formula  system  theory  remark  (+2/+1) charge transition level above the a-In$_{2}$O$_{3}$ VBM [eV]  (+2/0) charge transition level above the a-In$_{2}$O$_{3}$ VBM [eV]
O-vacancy defect near the interface of an amorphous HfO$_{2}$ film on amorphous In$_{2}$O$_{3}$  5.4 Å into the a-HfO$_{2}$ from interface 1  TASK  one site in one model; one charge is only metastable; a nearby site is lower; a lower state of another sort isn't counted; a lower structure may be missing; the same calculation in HSE06 missed its lab check  3.36  3.15